Calculated properties

amorphous HfO₂/monolayer WSe₂ stack, W atom (bonded to 5 Se at 2.47 to 2.55 Å; 2.6 Å from the defect's centre; 3.0 Å into the monolayer WSe2 from the other interface) at a Se vacancy (charge -2; 1.6 Å into the monolayer WSe2 from the interface) in a stack by PBEsol ΔSCF on HSE06+D3(BJ) geometries (remark: atoms' shifts narrowly missed their lab check; one small model of the interface) -> W 4f binding energy shift with respect to the same atom without the defect -1.23 eV, W 4f core-level shift in the initial-state approximation, with respect to the same atom in the absence of the defect -1.18 eV, final-state (screening) contribution to the W 4f binding energy shift relative to the same atom in the defect-free structure -0.05 eV